With PBEsol, we obtain for triclinic Au8 In1 Pd2 Sn1 (P-1, No. 2) ((001) biaxial strain, ε = -2.25%) an average volume per atom of 17 Å³ per atom.